Computed values

crystal	symmetry	case	functional	remark	result
Pb8S3SeTe4	R-3m	-	PET-OMat-S (machine-learned potential)	without LO-TO splitting	maximum zone-center phonon frequency (no LO-TO splitting) 148 cm⁻¹
LaNbAl₄	F4̄3m, #216	-	PBEsol	-	softest optical mode frequency at q = 0 (negative if unstable) 86.75 cm⁻¹
In₅As₃SO₂	Pmm2, #25	-	r2SCAN+rVV10	-	V/N 25.8 Å³ per atom
MgZnCd₂TeSe₃	Cm, #8	-	HSE06	doubtful: it includes the strain energy of another functional's geometry	energy relative to the composition-weighted average of MgZnCd₂Te₄ and MgZnCd₂Se₄ in their Cm forms 29.42 meV atom⁻¹
NbFe₂In	Fm3̄m, #225	+2% biaxial strain in the (110) plane	MACE-MPA-0 (machine-learned potential)	-	softest optical mode frequency at q = 0 (negative if unstable) 148.9 cm⁻¹
NiAs-type SnCu	P6₃/mmc, #194	-	WC	-	DOS near EF (about ±0.2 eV) 0.333 states/eV per atom; mean carrier speed at the Fermi energy 11.54 10⁵ m/s
titanium diselenide	P2₁/m, #11	-	r2SCAN	-	DOS near EF (about ±0.4 eV) 0.230 states/eV per atom; highest zone-center phonon frequency of the computed cell 318.1 cm⁻¹
In₂Te	Cmcm, #63	-	PBEsol	without LO-TO splitting	maximum zone-center phonon frequency (no LO-TO splitting) 111 cm⁻¹